Simulation summary

With r2SCAN+U, we obtain for monoclinic indium tungsten oxide (InWO₄) (space group P2₁/c, no. 14) a net spin moment of 0.0 μB/atom.